DFT results

[DFT (PBE)] SnSi5 in P2/m, neutral Sn-on-Si antisite (site 2 of 5), 24-atom cell, Sn-rich: defect formation energy = 0.44 eV
[SevenNet-0 (machine-learned potential)] Al2Ru in Fddd, neutral Al monovacancy, 24-atom simulation cell, Ru-rich chemical potentials: defect formation energy = 0.51 eV
[PET-OMat-S (machine-learned potential)] Ge3Si3N8 in R-3m, neutral Si on the Ge site (4-fold site), relative to the pure elements, supercell of 28 atoms: defect formation energy = -1.82 eV
[DFT (PBEsol)] NbTi2Hf2N5 in R3m, neutral N monovacancy (site 1 of 5), relative to the pure elements, supercell of 40 atoms: defect formation energy = 3.04 eV